{"compound": "nickel oxalate (NiC2O4)", "space_group": "P21/c", "method": "WC", "magnetization M [μB/atom]": 0.00}
{"compound": "Au3Mo4O12", "space_group": "Im-3", "system": "-1% biaxial strain in the (001) plane", "method": "PBEsol+DMFT", "long-time d-shell moment in the paramagnet (maximum over sites) [Bohr magnetons]": 0.175, "largest equal-time local magnetic moment of any d shell [Bohr magnetons]": 1.649, "QP mass enhancement": 1.183}
{"compound": "RuTlCsF6", "space_group": "F-43m", "method": "PBEsol+DMFT", "long-time d-shell moment in the paramagnet (maximum over sites) [Bohr magnetons]": 1.847, "largest equal-time local magnetic moment of any d shell [Bohr magnetons]": 2.082}
{"compound": "CoAg2I4", "space_group": "P-42m", "system": "spins 120° spiral", "method": "r2SCAN+rVV10", "max. atomic spin moment ms [Bohr magnetons]": 2.441, "relative energy vs. the run started with all spins parallel [meV per Co atom]": -3.504}
{"compound": "SnSmO", "space_group": "P4/nmm", "method": "PBEsol", "formation enthalpy [eV per atom]": -2.05}
{"compound": "TaCsCl3", "space_group": "P63/mmc", "method": "HSE06", "remark": "doubtful: the k-mesh, or the interpolation on it, may be too coarse", "density of states N(E) averaged over approximately EF ± 0.2 eV [states/eV per atom]": 0.088}
{"compound": "CuCoO4", "space_group": "Cmmm", "method": "HSE06", "computed E_gap [eV]": 0.00}
{"compound": "SrCaIrRh3", "space_group": "R3m", "method": "PET-MAD-S 1.6 (machine-learned potential)", "mean atomic volume [Å3/atom]": 18.4}
{"compound": "NbTl3P2Cl2", "space_group": "Fmm2", "method": "r2SCAN+rVV10", "hole effective mass mh* harmonically averaged over directions [m_e]": 0.611}
{"compound": "Pb4Ni3", "space_group": "C2/m", "method": "MACE-MPA-0 (machine-learned potential)", "bulk modulus B0 [GPa]": 70}
{"compound": "PbHgAg2S2Te2", "space_group": "C2", "system": "-1% uniaxial strain along [010]", "method": "r2SCAN", "mean atomic volume [Å3/atom]": 29.7}
{"compound": "Gd2BaS3", "space_group": "C2/m", "system": "on the lattice of BaGd2Se3", "method": "r2SCAN", "density of states N(E) averaged over approximately EF ± 0.4 eV [states/eV per atom]": 0.721, "max. atomic spin moment ms [Bohr magnetons]": 7.109}
{"compound": "AgCuPd8", "space_group": "P4/m", "method": "PBEsol+DMFT", "long-time d-shell moment in the paramagnet (maximum over sites) [Bohr magnetons]": 0.118, "largest equal-time local magnetic moment of any d shell [Bohr magnetons]": 0.688, "QP mass enhancement": 1.203}
{"compound": "GaCu2AuSc4", "space_group": "R-3m", "method": "r2SCAN+SOC", "mean atomic volume [Å3/atom]": 18.0}
{"compound": "Pt5Co3Ti", "space_group": "Imm2", "method": "r2SCAN", "density of states N(E) averaged over approximately EF ± 0.2 eV [states/eV per atom]": 0.601, "spin polarization around the Fermi energy [%]": -40.84, "max. atomic spin moment ms [Bohr magnetons]": 2.076}
{"compound": "Xe", "space_group": "P63/mmc", "method": "G0W0+BSE", "Eb (lowest direct exciton) [eV]": 1.557, "energy of the first bright exciton [eV]": 8.237, "index of refraction at 589 nm (excitons included)": 1.475, "lab value": "Xe (solid, Fm-3m): exciton binding energy = 1 eV (Frenkel exciton, gap minus lowest exciton energy), refractive index = 1.443 (at 546.1 nm, solid at the triple point)"}